Computed values

Q: What does hybrid DFT (HSE06) give for V_{Bi}^0 in Bi2In5Te (Fmm2, No. 42) (32-atom supercell)?
A: The electronic density of states near the Fermi level (within about 0.4 eV) is 0.374 states/eV per atom.

Task: estimate the BEEF-vdW result for MnV5Si2 (P-4m2, No. 115) (remark: doubtful: the average over energy may be far from the value at the Fermi level itself, and can even change the other way).
Answer: electronic density of states near the Fermi level (within about 0.4 eV) 0.893 states/eV per atom

Q: What does optB88-vdW give for V_{Zr}^0 (site 2 of 3) in Zr3TiC2Sn2 (P3m1, No. 156) (32-atom supercell)?
A: The electronic density of states near the Fermi level (within about 0.4 eV) is 0.382 states/eV per atom.

Q: What does DFT (r2SCAN) give for GaInCu4TiSc (P4/mmm, No. 123)?
A: The electronic density of states near the Fermi level (within about 0.4 eV) is 0.592 states/eV per atom.